Task: estimate the HSE06 result for Hf0.5Zr0.5O2 in the polar orthorhombic Pca2_1 structure with Al replacing 6.25% and Ga replacing 6.25% of the cations, charge-balanced by vacancies on 3.12% of the O sites (σ = 0, Hf14Zr14Al2Ga2O62 SQS (one configuration), monodomain, direction 1 = longest axis, direction 3 = +P defined from the fluorite structure) (remark: not checked against measurements; the polar phase is strongly distorted).
Answer: piezo coefficient d33 -2.4 pm/V, piezo coefficient d31 -4.5 pm/V, piezo coefficient d32 -1.8 pm/V, piezo coefficient d15 -4.8 pm/V, piezo coefficient d24 8.6 pm/V and effective thin-film piezoelectric constant d33,f, clamped in plane, along c -3.89 pm/V

Task: estimate the HSE06 result for polar Pca2₁ HfO2 with cation-site fractions of 6.25% Sc and 6.25% Ta (σ = 0, Hf28Sc2Ta2O64 SQS (one configuration), monodomain, direction 1 = longest axis, direction 3 = +P defined from the fluorite structure) (remark: not checked against measurements).
Answer: piezo coefficient d33 -1.6 pm/V, piezo coefficient d31 -4.6 pm/V, piezo coefficient d32 -1.4 pm/V, piezo coefficient d15 -3.9 pm/V, piezo coefficient d24 5.5 pm/V and effective thin-film piezoelectric constant d33,f, clamped in plane, along c -3.18 pm/V

Q: What does r²SCAN give for (Be, Si)-codoped w-AlN with Be on 12.5% and Si on 12.5% of cation sites (no applied stress, one SQS realization with cell contents Al36Be6Si6N48, uniformly poled (one domain)) (remark: the same calculation in r2SCAN+rVV10 missed its lab check)?
A: The piezo coefficient d33 is 4.1 pm/V, the piezo coefficient d31 is -1.7 pm/V, the piezo coefficient d15 is -1.9 pm/V and the effective thin-film piezoelectric constant d33,f, clamped in plane, along c is 3.15 pm/V.

Task: estimate the r²SCAN result for (Zn, Zr)-codoped w-Al0.75Sc0.25N with Zn on 8.33% and Zr on 8.33% of cation sites (no applied stress, one SQS realization with cell contents Al28Sc12Zr4Zn4N48, uniformly poled (one domain)) (remark: the same calculation in r2SCAN+rVV10 missed its lab check).
Answer: piezo coefficient d33 21.9 pm/V, piezo coefficient d31 -8.0 pm/V, piezo coefficient d15 -2.9 pm/V and effective thin-film piezoelectric constant d33,f, clamped in plane, along c 11.91 pm/V

Q: What does r²SCAN+rVV10 give for wz-ZnO with a cation-site Mg concentration of 58.3% (no applied stress, one SQS realization with cell contents Mg28Zn20O48, uniformly poled (one domain)) (remark: this method missed its lab check)?
A: The piezo coefficient d33 is 19.4 pm/V, the piezo coefficient d31 is -8.4 pm/V, the piezo coefficient d15 is -9.2 pm/V and the effective thin-film piezoelectric constant d33,f, clamped in plane, along c is 9.23 pm/V.

Task: estimate the LDA result for polar orthorhombic (Pca21) HfO2 with 25% Zr on the cation sites, the dopants filling adjacent cation planes in turn, normal to the a axis (zero stress, Hf24Zr8O64 supercell, single domain, axis 1 ∥ long axis, axis 3 ∥ P (fluorite reference)) (remark: not checked against measurements).
Answer: piezo coefficient d33 -2.8 pm/V, piezo coefficient d31 -1.2 pm/V, piezo coefficient d32 -2.1 pm/V, piezo coefficient d15 -1.7 pm/V, piezo coefficient d24 7.7 pm/V and effective thin-film piezoelectric constant d33,f, clamped in plane, along c -3.91 pm/V

Q: What does r²SCAN give for (Zn, Hf)-codoped w-Al0.67Sc0.33N with Zn on 4.17% and Hf on 4.17% of cation sites (no applied stress, one SQS realization with cell contents Al28Sc16Hf2Zn2N48, uniformly poled (one domain)) (remark: the same calculation in r2SCAN+rVV10 missed its lab check)?
A: The piezo coefficient d33 is 25.3 pm/V, the piezo coefficient d31 is -9.1 pm/V, the piezo coefficient d15 is -2.4 pm/V and the effective thin-film piezoelectric constant d33,f, clamped in plane, along c is 13.06 pm/V.

Q: What does r²SCAN give for ZrO2 in the polar orthorhombic Pca2_1 structure with La replacing 6.25% and Si replacing 3.12% of the cations, charge-balanced by vacancies on 1.56% of the O sites (σ = 0, Zr29La2SiO63 SQS (one configuration), monodomain, direction 1 = longest axis, direction 3 = +P defined from the fluorite structure) (remark: not checked against measurements; the polar phase is strongly distorted; uncertain, as one strain is very soft)?
A: The piezo coefficient d33 is -7.3 pm/V, the piezo coefficient d31 is -90.4 pm/V, the piezo coefficient d32 is -35.6 pm/V, the piezo coefficient d15 is 593.1 pm/V and the piezo coefficient d24 is 722.5 pm/V.

Q: What does r²SCAN+rVV10 give for (Zn, Ti)-codoped w-GaN with Zn on 4.17% and Ti on 4.17% of cation sites (no applied stress, one SQS realization with cell contents Ga44Zn2Ti2N48, uniformly poled (one domain)) (remark: this method missed its lab check)?
A: The piezo coefficient d33 is 2.9 pm/V, the piezo coefficient d31 is -1.5 pm/V, the piezo coefficient d15 is -3.1 pm/V and the effective thin-film piezoelectric constant d33,f, clamped in plane, along c is 2.12 pm/V.

Q: What does PBEsol give for o-HfO2 (Pca21) with 6.25 cation % Y filled layer by layer into adjacent cation planes stacked along [001] and compensating vacancies at 1.56% of the O positions (zero stress, Hf30Y2O63 supercell, single domain, axis 1 ∥ long axis, axis 3 ∥ P (fluorite reference)) (remark: not checked against measurements)?
A: The piezo coefficient d33 is -2.1 pm/V, the piezo coefficient d31 is -2.0 pm/V, the piezo coefficient d32 is -2.2 pm/V, the piezo coefficient d15 is -2.0 pm/V, the piezo coefficient d24 is 7.8 pm/V and the effective thin-film piezoelectric constant d33,f, clamped in plane, along c is -3.44 pm/V.

Task: estimate the r²SCAN+rVV10 result for wz-AlN with a cation-site Sc concentration of 16.7% (no applied stress, one SQS realization with cell contents Al40Sc8N48, uniformly poled (one domain)).
Answer: piezo coefficient d33 10.5 pm/V, piezo coefficient d31 -4.0 pm/V, piezo coefficient d15 -2.6 pm/V and effective thin-film piezoelectric constant d33,f, clamped in plane, along c 6.98 pm/V

Q: What does PBEsol give for polar orthorhombic (Pca21) Hf0.5Zr0.5O2 with Cr on 18.8% of the cation sites and compensating vacancies on 4.69% of the O sites (σ = 0, Hf13Zr13Cr6O61 SQS (one configuration), monodomain, direction 1 = longest axis, direction 3 = +P defined from the fluorite structure) (remark: not checked against measurements; uncertain, as one strain is very soft)?
A: The piezo coefficient d33 is -5.8 pm/V, the piezo coefficient d31 is -1.2 pm/V, the piezo coefficient d32 is -1.5 pm/V, the piezo coefficient d15 is -4.0 pm/V and the piezo coefficient d24 is 5.7 pm/V.

Q: What does LDA give for polar orthorhombic (Pca21) Hf0.5Zr0.5O2 with Sr on 6.25% of the cation sites and compensating vacancies on 3.12% of the O sites (stress-free, one quasi-random Hf15Zr15Sr2O62 cell, single domain, axis 1 the long one and 3 along the polarization as counted from fluorite) (remark: not checked against measurements)?
A: The piezo coefficient d33 is -3.4 pm/V, the piezo coefficient d31 is 0.6 pm/V, the piezo coefficient d32 is -4.0 pm/V, the piezo coefficient d15 is -1.8 pm/V, the piezo coefficient d24 is 6.9 pm/V and the effective thin-film piezoelectric constant d33,f, clamped in plane, along c is -4.55 pm/V.

Q: What does r²SCAN+rVV10 give for (Ca, Si)-codoped w-GaN with Ca on 4.17% and Si on 4.17% of cation sites (no applied stress, one SQS realization with cell contents Ga44Ca2Si2N48, uniformly poled (one domain)) (remark: this method missed its lab check)?
A: The piezo coefficient d33 is 3.0 pm/V, the piezo coefficient d31 is -1.6 pm/V, the piezo coefficient d15 is -3.6 pm/V and the effective thin-film piezoelectric constant d33,f, clamped in plane, along c is 2.16 pm/V.

Q: What does r²SCAN give for wz-AlN with a cation-site Lu concentration of 4.17% (no applied stress, one SQS realization with cell contents Al46Lu2N48, uniformly poled (one domain)) (remark: the same calculation in r2SCAN+rVV10 missed its lab check)?
A: The piezo coefficient d33 is 5.7 pm/V, the piezo coefficient d31 is -2.3 pm/V, the piezo coefficient d15 is -2.6 pm/V and the effective thin-film piezoelectric constant d33,f, clamped in plane, along c is 4.28 pm/V.

Q: What does LDA give for polar Pca2₁ Hf0.5Zr0.5O2 with cation-site fractions of 3.12% Al and 3.12% Ta (σ = 0, Hf15Zr15AlTaO64 SQS (one configuration), monodomain, direction 1 = longest axis, direction 3 = +P defined from the fluorite structure) (remark: not checked against measurements)?
A: The piezo coefficient d33 is -2.9 pm/V, the piezo coefficient d31 is -2.0 pm/V, the piezo coefficient d32 is -2.2 pm/V, the piezo coefficient d15 is -2.5 pm/V, the piezo coefficient d24 is 8.6 pm/V and the effective thin-film piezoelectric constant d33,f, clamped in plane, along c is -4.32 pm/V.

Task: estimate the r²SCAN result for wz-AlN with a cation-site In concentration of 41.7% (no applied stress, one SQS realization with cell contents Al28In20N48, uniformly poled (one domain)) (remark: the same calculation in r2SCAN+rVV10 missed its lab check).
Answer: piezo coefficient d33 5.6 pm/V, piezo coefficient d31 -2.6 pm/V, piezo coefficient d15 -4.6 pm/V and effective thin-film piezoelectric constant d33,f, clamped in plane, along c 3.89 pm/V

Q: What does PBEsol give for polar orthorhombic (Pca21) HfO2 with In on 18.8% of the cation sites and compensating vacancies on 4.69% of the O sites (σ = 0, Hf26In6O61 SQS (one configuration), monodomain, direction 1 = longest axis, direction 3 = +P defined from the fluorite structure) (remark: not checked against measurements; functionals disagree widely)?
A: The piezo coefficient d33 is 1.0 pm/V and the effective thin-film piezoelectric constant d33,f, clamped in plane, along c is 0.49 pm/V.

Task: estimate the HSE06 result for wz-GaN with a cation-site Gd concentration of 8.33% (no applied stress, one SQS realization with cell contents Ga44Gd4N48, uniformly poled (one domain)) (remark: the same calculation in r2SCAN+rVV10 missed its lab check).
Answer: piezo coefficient d33 4.4 pm/V, piezo coefficient d31 -2.1 pm/V, piezo coefficient d15 -3.3 pm/V and effective thin-film piezoelectric constant d33,f, clamped in plane, along c 3.06 pm/V

Task: estimate the r²SCAN+rVV10 result for Ce-substituted Pca2₁ HfO2, 18.8% of cation sites (σ = 0, Hf26Ce6O64 SQS (one configuration), monodomain, direction 1 = longest axis, direction 3 = +P defined from the fluorite structure) (remark: not checked against measurements).
Answer: piezo coefficient d33 -2.8 pm/V, piezo coefficient d31 -1.8 pm/V, piezo coefficient d32 -1.8 pm/V, piezo coefficient d15 -1.4 pm/V, piezo coefficient d24 7.6 pm/V and effective thin-film piezoelectric constant d33,f, clamped in plane, along c -4.03 pm/V

Task: estimate the LDA result for polar orthorhombic (Pca21) ZrO2 with B on 6.25% of the cation sites and compensating vacancies on 1.56% of the O sites (σ = 0, Zr30B2O63 SQS (one configuration), monodomain, direction 1 = longest axis, direction 3 = +P defined from the fluorite structure) (remark: not checked against measurements).
Answer: piezo coefficient d33 -1.1 pm/V, piezo coefficient d31 0.3 pm/V, piezo coefficient d32 -3.2 pm/V, piezo coefficient d15 -0.7 pm/V, piezo coefficient d24 10.1 pm/V and effective thin-film piezoelectric constant d33,f, clamped in plane, along c -2.20 pm/V

Q: What does r²SCAN+rVV10 give for polar Pca2₁ Hf0.5Zr0.5O2 with cation-site fractions of 12.5% Y and 12.5% Ta (σ = 0, Hf12Zr12Y4Ta4O64 SQS (one configuration), monodomain, direction 1 = longest axis, direction 3 = +P defined from the fluorite structure) (remark: not checked against measurements)?
A: The piezo coefficient d33 is -2.8 pm/V, the piezo coefficient d31 is -3.7 pm/V, the piezo coefficient d32 is -2.2 pm/V, the piezo coefficient d15 is -3.2 pm/V, the piezo coefficient d24 is 8.1 pm/V and the effective thin-film piezoelectric constant d33,f, clamped in plane, along c is -4.62 pm/V.

Q: What does PBEsol give for C-substituted Pca2₁ ZrO2, 3.12% of cation sites (σ = 0, Zr31CO64 SQS (one configuration), monodomain, direction 1 = longest axis, direction 3 = +P defined from the fluorite structure) (remark: not checked against measurements)?
A: The piezo coefficient d33 is -1.6 pm/V, the piezo coefficient d31 is -2.3 pm/V, the piezo coefficient d32 is -2.9 pm/V, the piezo coefficient d15 is -3.0 pm/V, the piezo coefficient d24 is 8.6 pm/V and the effective thin-film piezoelectric constant d33,f, clamped in plane, along c is -3.30 pm/V.

Q: What does LDA give for wz-Ga0.75Sc0.25N with a cation-site La concentration of 8.33% (no applied stress, one SQS realization with cell contents Ga32Sc12La4N48, uniformly poled (one domain)) (remark: the same calculation in r2SCAN+rVV10 missed its lab check)?
A: The piezo coefficient d33 is 15.4 pm/V, the piezo coefficient d31 is -6.0 pm/V, the piezo coefficient d15 is -6.3 pm/V and the effective thin-film piezoelectric constant d33,f, clamped in plane, along c is 9.18 pm/V.

Q: What does PBEsol give for Ce-substituted Pca2₁ HfO2, 3.12% of cation sites (σ = 0, Hf31CeO64 SQS (one configuration), monodomain, direction 1 = longest axis, direction 3 = +P defined from the fluorite structure) (remark: not checked against measurements)?
A: The piezo coefficient d33 is -2.2 pm/V, the piezo coefficient d31 is -2.5 pm/V, the piezo coefficient d32 is -1.9 pm/V, the piezo coefficient d15 is -2.3 pm/V, the piezo coefficient d24 is 7.6 pm/V and the effective thin-film piezoelectric constant d33,f, clamped in plane, along c is -3.61 pm/V.

Task: estimate the PBEsol result for polar orthorhombic (Pca21) ZrO2 with Tm on 12.5% of the cation sites and compensating vacancies on 3.12% of the O sites (σ = 0, Zr28Tm4O62 SQS (one configuration), monodomain, direction 1 = longest axis, direction 3 = +P defined from the fluorite structure) (remark: not checked against measurements; functionals disagree widely).
Answer: piezo coefficient d33 -0.9 pm/V and effective thin-film piezoelectric constant d33,f, clamped in plane, along c -1.55 pm/V

Task: estimate the LDA result for wurtzite Al0.67Sc0.33N with Zn on 4.17% of the cation sites and O on 4.17% of the anion sites (no applied stress, one SQS realization with cell contents Al30Sc16Zn2N46O2, uniformly poled (one domain)) (remark: the same calculation in r2SCAN+rVV10 missed its lab check).
Answer: piezo coefficient d33 41.8 pm/V, piezo coefficient d31 -14.2 pm/V, piezo coefficient d15 -2.5 pm/V and effective thin-film piezoelectric constant d33,f, clamped in plane, along c 18.93 pm/V

Task: estimate the HSE06 result for polar orthorhombic (Pca21) Hf0.5Zr0.5O2 with Co on 9.38% of the cation sites and compensating vacancies on 4.69% of the O sites (σ = 0, Zr15Hf14Co3O61 SQS (one configuration), monodomain, direction 1 = longest axis, direction 3 = +P defined from the fluorite structure) (remark: not checked against measurements).
Answer: piezo coefficient d33 -1.2 pm/V, piezo coefficient d31 2.4 pm/V, piezo coefficient d32 -2.7 pm/V, piezo coefficient d15 4.5 pm/V, piezo coefficient d24 15.1 pm/V and effective thin-film piezoelectric constant d33,f, clamped in plane, along c -1.51 pm/V

Task: estimate the LDA result for scandium-doped wurtzite AlN, 33.3% of cation sites, column-ordered along the c direction (single-domain configuration, supercell of Al32Sc16N48, σij = 0 for all components).
Answer: piezo coefficient d33 25.5 pm/V, piezo coefficient d31 -9.3 pm/V, piezo coefficient d15 -2.8 pm/V and effective thin-film piezoelectric constant d33,f, clamped in plane, along c 12.95 pm/V

Task: estimate the r²SCAN+rVV10 result for wurtzite GaN with La on 4.17% of the cation sites (stress-free, one quasi-random Ga46La2N48 cell, single domain) (remark: this method missed its lab check).
Answer: piezo coefficient d33 3.2 pm/V, piezo coefficient d31 -1.7 pm/V, piezo coefficient d15 -4.3 pm/V and effective thin-film piezoelectric constant d33,f, clamped in plane, along c 2.30 pm/V

Task: estimate the LDA result for (Ca, Si)-codoped w-GaN with Ca on 12.5% and Si on 12.5% of cation sites (no applied stress, one SQS realization with cell contents Ga36Ca6Si6N48, uniformly poled (one domain)) (remark: the same calculation in r2SCAN+rVV10 missed its lab check).
Answer: piezo coefficient d33 4.2 pm/V, piezo coefficient d31 -2.0 pm/V, piezo coefficient d15 -4.4 pm/V and effective thin-film piezoelectric constant d33,f, clamped in plane, along c 2.86 pm/V

Q: What does HSE06 give for wz-AlN with a cation-site Cr concentration of 16.7% (no applied stress, one SQS realization with cell contents Al40Cr8N48, uniformly poled (one domain)) (remark: the same calculation in r2SCAN+rVV10 missed its lab check; uncertain, as one strain is very soft)?
A: The piezo coefficient d33 is 11.7 pm/V, the piezo coefficient d31 is -4.2 pm/V and the piezo coefficient d15 is -1.0 pm/V.